First-principles data

bare monoclinic HfO2(001), F atom (in ClF; bonded to Cl) of reacted ClF3 (split into ClF (on O) and 2 × F (on Hf)), coverage 0.95 per nm² | HSE06 ΔSCF on r2SCAN+rVV10 geometries (remark: its lab check passed, but had no case like this; the surface is metastable, as it has a lower form; other products may be lower; less sure, as electrons probably drifted into a level that the hole pulls down) | core-level F 1s binding energy (from the vacuum level of the adsorbate-free surface, calibrated to one measured line) 689.89 eV